DFT results

InGaZnO4 quenched into the amorphous state at 3 K ps⁻¹, O atom (of a hydroxyl; neighbours Zn at 1.88 Å (which has 4 O), In at 2.20 Å (6 O); H at 0.997 Å; 1.0 Å from the defect) at an O vacancy holding two H (charge +2; as one H on metal and a hydroxyl; the missing O was bonded to 1 In, 1 Ga and 2 Zn; nearest metals Ga at 1.9 Å, Zn at 2.1 Å, Zn at 2.5 Å, In at 2.6 Å and Ga at 3.5 Å) | HSE06 on r2SCAN geometries (remark: such values missed their lab check; a learned potential made the glass; includes a lasting rearrangement of the glass) | quadrupole coupling C_Q of ¹⁷O -4.24 MHz | field-gradient asymmetry η 0.62